First-principles data

1. Ta2V2C3 (C2/m): PET-OMAD-S (machine-learned potential) lowest optical phonon at the zone centre (negative if imaginary) 130.7 cm⁻¹